compound & case & theory & remark & stable charge with the Fermi level at the VBM of 4H-SiC [e] & stable charge with the Fermi level at the CBM of 4H-SiC [e] \\
\hline
an O vacancy with added 2 F near the interface of SiO2 on the polar faces of 4H-SiC & 0.7 Å into the amorphous SiO2 from interface 2, the C face, (000-1), of 4H-SiC against SiO2 & r2SCAN meta-GGA & one site in one model; shallow levels aren't counted; its depth differs with its charge & 0.00 & -2 \\